Simulation summary

When Ga₂O₃ (C2/m) (β-Ga2O3 structure, b < c < a, β = 104°, uniaxial compression along [001], all other stress components relaxed) is calculated with DFT-PBEsol (remark: not checked against measurements; in r2SCAN an instability sets in before the peak), the first-peak true compressive stress of the perfect crystal is 103.1 GPa and the nominal compressive strain at the stress maximum is 29 %.
We ran DFT (r2SCAN) on GeTe (R3m) (polar rhombohedral structure, in compression along [2-1-10], other stresses relaxed) (remark: not checked against measurements; in r2SCAN an instability sets in before the peak) and found that its first-peak true compressive stress of the perfect crystal is 16.4 GPa, its nominal compressive strain at the stress maximum is 19 % and its ideal strength normalized by Young's modulus is 0.253.
When GaSb (F4̄3m) (under uniaxial compression along [111], all other stress components relaxed) is calculated with HSE06 on r2SCAN geometries (remark: not checked against measurements; in r2SCAN an instability sets in before the peak), the ideal compressive strength (estimated at the r2SCAN peak strain) is 16.5 GPa.
When CdTe (F4̄3m) (under uniaxial compression along [110], all other stress components relaxed) is calculated with DFT-PBEsol (remark: not checked against measurements; in r2SCAN an instability sets in before the peak), the first-peak true compressive stress of the perfect crystal is 11.3 GPa and the nominal compressive strain at the stress maximum is 21 %.